Simulation summary

Experiment gives LiBO2 (phase not stated) a density of 2.18 g/cm³ (298 K, monoclinic). With DFT-r2SCAN, we obtain for lithium metaborate (LiBO2) (C222) a density of 2.94 g/cm³, an energy above competing phases of 84 meV/atom and a cohesive energy of 5.84 eV/atom.

Calculations on D022 vanadium trialuminide with DFT-r2SCAN yield a magnetic moment of 0.0 μB/atom.

Calculations on cobalt disilicide (CoSi2) (I4_1/acd) with DFT-r2SCAN yield a magnetic moment of 0.0 μB/atom.

Measurements on NaFeO2 (R-3m) find a formation enthalpy of -698 kJ/mol, or -1.81 eV/atom (trigonal, 298 K). With r2SCAN+U+rVV10, we obtain for α-sodium ferrite a formation energy of -1.8 eV/atom.

With DFT-r2SCAN, we obtain for Ba3VO5 (I4/mcm) a calculated band gap of 0.5 eV.

Calculations on KSn2P2 (P63/mmc) with DFT-r2SCAN yield a formation energy of -0.3 eV/atom.

Measurements on LiMgBi (F-43m) find a band gap of 0.4 eV (antifluorite type). Calculations on half-Heusler LiMgBi (F-43m) with DFT-HSE06 yield a calculated band gap of 0.7 eV.

In experiments on Si (Fd-3m), the cohesive energy is 4.64 eV per atom (at 0 K). In experiments on Si (phase not stated), the density is 2.33 g/cm³ (p+ diffused layer). With DFT-PBE, we obtain for silicon (Si) (C222_1) (spin-restricted) a density of 2.59 g/cm³ and a cohesive energy of 4.29 eV/atom.

When LiInTe2 (I-42d) is measured, the band gap is 1.5 eV (tetragonal, direct). With DFT-PBE, we obtain for chalcopyrite lithium indium telluride (I-42d) a calculated least direct gap of 1.40 eV.

Calculations on TcOs (P-6m2) with DFT-r2SCAN yield a density of 16.99 g/cm³, a cohesive energy of 7.28 eV/atom and a states at Fermi level of 0.70 per eV per atom.

With r2SCAN+rVV10, we obtain for Eu2TeBr2 (P-3m1) a largest atomic moment of 6.88 μB, a magnetisation of 0.95 T and a lead of parallel spins over the best other order of 1 meV per magnetic atom.

With DFT-r2SCAN, we obtain for half-doped LSMO (SrLaMn2O6) (I4/mmm) a magnetic moment of 0.7 μB/atom.

With DFT-PBE, we obtain for V2NiP (I-42m) a magnetic moment of 0.0 μB/atom.

Calculations on GdCo2Ni4Si4 (Amm2) with DFT-r2SCAN yield a magnetic moment of 0.7 μB/atom.

With r2SCAN+rVV10, we obtain for MgUF6 (R-3) a volume of 14 Å³/atom.

With DFT-r2SCAN, we obtain for BaYb2As2 (P-3m1) a calculated band gap of 0.0 eV.

With DFT-r2SCAN, we obtain for Li5DyS4 (R-3m) a volume of 18 Å³/atom.

Calculations on Sr3Ni2O5Cl2 (I4/mmm) with DFT-r2SCAN yield a magnetic moment of 0.0 μB/atom.

With DFT-r2SCAN, we obtain for LaFe2Si2 (I4/mmm) a magnetic moment of 0.0 μB/atom.

Calculations on Na3NiO4 (Pmn2_1) with r2SCAN+U yield a largest atomic moment of 0.60 μB, a magnetisation of 0.00 T and a lead of parallel spins over the best other order of -6 meV per magnetic atom.

Calculations on KBiGeS4 (P2_1/c) with DD-RSH-CAM with spin-orbit coupling yield a calculated excess of the least direct gap over the band gap by DD-RSH-CAM of 0.18 eV.

With DD-RSH-CAM with spin-orbit coupling, we obtain for BaPbBr4 (Pmn2_1) a calculated band gap of 4.3 eV.

With DFT-PBE, we obtain for ScNiBe2 (C2/m) a bulk modulus of 117 GPa.

Calculations on ScUTe3 (Cmcm) with DFT-PBE yield a volume of 30 Å³/atom.

Calculations on ordered Sr0.5Ca0.5HfO3 (Pmc2_1) with DFT-r2SCAN yield a density of 7.31 g/cm³, an energy above competing phases of 10 meV/atom and a cohesive energy of 7.01 eV/atom.

Calculations on SmTmO3 (Pnma) with DFT-PBE (remark: 4f moments left out) yield a magnetic moment of 0.0 μB/atom.

With DFT-PBEsol, we obtain for TmMg3 (P6_3/mmc) a PBEsol gap of the bands other than f, at the valence in the Hubbard-I limit of 0.0 eV.

Calculations on Li2BaSb (P4/nmm) with DFT-r2SCAN yield a formation energy of -0.8 eV/atom.

With r2SCAN+D4, we obtain for SiOS (Cmc2_1) a magnetic moment of 0.0 μB/atom.

With DFT-r2SCAN, we obtain for table salt (NaCl) (I4/mcm) a magnetic moment of 0.0 μB/atom.

With DFT-HSE06, we obtain for Sr2HfGeO6 (I4/m) a calculated least direct gap of 6.41 eV.

With DFT-r2SCAN, we obtain for Pt3Ag3In8Al4 (P4/mmm) a magnetic moment of 0.0 μB/atom.